{"formula": "trigonal Ta4W2Mo3", "sg": "P-3m1, No. 164", "case": "substitutional chromium impurity at the molybdenum site (8-fold site), sublattice concentration 1/12", "xc": "HSE06", "D(E) averaged from about 0.4 eV below to about 0.4 eV above EF [states/eV per atom]": 0.533}
{"formula": "hexagonal AgCu6In", "sg": "P-6m2, No. 187", "xc": "HSE06", "D(E) averaged from about 0.4 eV below to about 0.4 eV above EF [states/eV per atom]": 0.200}
{"formula": "triclinic MgBi4O8", "sg": "P-1, No. 2", "case": "substitutional nitrogen impurity at the oxygen site (next to 3 Bi), sublattice concentration 1/16", "xc": "LDA", "remark": "doubtful: it includes the strain energy of another functional's geometry", "substitution energy [eV]": 3.89}
{"formula": "BaPt2Zn4", "case": "(100) slab, ~8 Å thick, indexed on the ordered crystal's axes, outermost Zn replaced by Mg", "xc": "HSEsol", "D(E) averaged from about 0.2 eV below to about 0.2 eV above EF [states/eV per atom]": 0.334}
{"formula": "4H-CdBr2", "case": "2D slab, 4-layer", "xc": "rVV10", "conduction band minimum below the vacuum level [eV]": 4.76}
{"formula": "InGaAl6Sb8", "sg": "Cm", "xc": "BEEF-vdW", "enthalpy of formation [eV atom⁻¹]": -0.13}
{"formula": "Ti5RuFe4", "sg": "P4/mmm", "case": "(110) surface, 8.3 Å film", "xc": "MACE-MPA-0 (machine-learned potential)", "surface energy [J m-2]": 2.33}
{"formula": "Ti2IrSi2", "sg": "C2/m", "xc": "r²SCAN", "lattice parameter a [Å]": 9.738, "unit cell dimension b [Å]": 3.863, "c-axis length [Å]": 8.996, "ρ [g/cc]": 7.658, "mean nearest-neighbour distance [Å]": 2.445, "conventional unit-cell parameter β [degrees]": 118.1}
{"formula": "(010)-oriented monoclinic Mg2Zn3S4Se surface", "sg": "Cm, No. 8", "case": "5.9 Å thick film", "xc": "OFR2", "calculated VBM–CBM gap [eV]": 2.75}
{"formula": "C15 NbCo2", "sg": "Fd-3m, No. 227", "case": "substitutional arsenic impurity at the cobalt site, sublattice concentration 1/16", "xc": "r²SCAN+rVV10", "D(E) averaged from about 0.4 eV below to about 0.4 eV above EF [states/eV per atom]": 1.308}
{"formula": "tetragonal Ba3PbCa4Te8", "sg": "I4/mmm, No. 139", "xc": "r²SCAN", "electron effective mass [m₀]": 0.40}
{"formula": "monoclinic Mo9Pt2Ag", "sg": "P2/m, No. 10", "case": "neutral silver-on-platinum antisite, cell size N_atoms = 24", "xc": "GGA-PBEsol", "D(E) averaged from about 0.4 eV below to about 0.4 eV above EF [states/eV per atom]": 0.748}